* CaZnGa3 intermetallic (space group I-4m2), (100) surface, thickness t = 8.3 Å: DFT-r2SCAN calculated VBM–CBM gap 0.00 eV